{"formula": "Ra3Nb2S7", "sg": "No. 139", "xc": "r²SCAN+rVV10", "real relative permittivity (n² − k²) at 633 nm": 7.0, "dielectric loss factor ε″ at 633 nm wavelength": 2.7}
{"formula": "La2NiBi4", "sg": "P-4m2", "xc": "r²SCAN+rVV10", "real relative permittivity (n² − k²) at 633 nm": 1.5, "dielectric loss factor ε″ at 633 nm wavelength": 7.8}
{"formula": "Er5Si3C", "sg": "No. 193", "xc": "DFT-r2SCAN", "real relative permittivity (n² − k²) at 633 nm": 6.6, "dielectric loss factor ε″ at 633 nm wavelength": 13}
{"formula": "ScTiPt2Cu2Al2", "sg": "No. 115", "xc": "DFT-r2SCAN", "real relative permittivity (n² − k²) at 633 nm": -0.09, "dielectric loss factor ε″ at 633 nm wavelength": 17}
{"formula": "Ti3GaC", "sg": "P2/m", "xc": "DFT-r2SCAN", "real relative permittivity (n² − k²) at 633 nm": 6.6, "dielectric loss factor ε″ at 633 nm wavelength": 22}
{"formula": "La2Pd3Al4Sn", "sg": "No. 115", "xc": "DFT-r2SCAN", "real relative permittivity (n² − k²) at 633 nm": -0.15, "dielectric loss factor ε″ at 633 nm wavelength": 19}
{"formula": "Rh5Ga4Ge", "sg": "P4/mmm", "xc": "DFT-r2SCAN", "real relative permittivity (n² − k²) at 633 nm": 2.3, "dielectric loss factor ε″ at 633 nm wavelength": 16}
{"formula": "CuAl6Si2", "sg": "No. 189", "xc": "DFT-r2SCAN", "real relative permittivity (n² − k²) at 633 nm": -17, "dielectric loss factor ε″ at 633 nm wavelength": 45}
{"formula": "ordered CaHf0.5Ti0.5P2", "sg": "No. 10", "xc": "DFT-r2SCAN", "real relative permittivity (n² − k²) at 633 nm": 0.61, "dielectric loss factor ε″ at 633 nm wavelength": 12}
{"formula": "Hf5Ge3B", "sg": "No. 193", "xc": "DFT-r2SCAN", "real relative permittivity (n² − k²) at 633 nm": 11, "dielectric loss factor ε″ at 633 nm wavelength": 15}
{"formula": "YRhBi", "sg": "No. 216", "xc": "DFT-r2SCAN", "real relative permittivity (n² − k²) at 633 nm": 8.6, "dielectric loss factor ε″ at 633 nm wavelength": 11}
{"formula": "Sr3Mg4", "sg": "No. 139", "xc": "DFT-r2SCAN", "real relative permittivity (n² − k²) at 633 nm": -12, "dielectric loss factor ε″ at 633 nm wavelength": 11}
{"formula": "Mg4NiZn", "sg": "No. 140", "xc": "DFT-r2SCAN", "real relative permittivity (n² − k²) at 633 nm": -14, "dielectric loss factor ε″ at 633 nm wavelength": 18}
{"formula": "LaCuZn11", "sg": "No. 12", "xc": "DFT-r2SCAN", "real relative permittivity (n² − k²) at 633 nm": -11, "dielectric loss factor ε″ at 633 nm wavelength": 35}
{"formula": "CaRh5P2", "sg": "No. 71", "xc": "DFT-r2SCAN", "real relative permittivity (n² − k²) at 633 nm": -4.7, "dielectric loss factor ε″ at 633 nm wavelength": 21}
{"formula": "Sr4Pt2Cu", "sg": "No. 166", "xc": "DFT-r2SCAN", "real relative permittivity (n² − k²) at 633 nm": 2.7, "dielectric loss factor ε″ at 633 nm wavelength": 11}